DFT results

formula	space group	case	theory	result	experiment
W3MoS2Se6	-	two-dimensional crystal, ε_biax = +1% in plane	DFT (PBEsol)	directionally averaged hole effective mass (harmonic mean) 0.468 mₑ; total energy per atom referenced to zero strain 2.745 meV atom⁻¹; mean normal membrane stress (tension positive) 1.510 N/m	-
AlCsH4	Cmc21, #36	-	DFT (PBE)	formation energy from the elements -0.16 eV per atom	AlCsH4 (phase not stated): formation enthalpy -165 kJ/mol, or -0.285 eV/atom (298 K)
PbMgO2	P4mm, #99	-	revTPSS	directionally averaged hole effective mass (harmonic mean) 1.300 mₑ	-
In4AlSbPAs5	Cm	-	PET-MAD-S 1.6 (machine-learned potential)	lowest q = 0 optical phonon frequency ν_opt (minus sign if imaginary) 35.19 cm^-1	-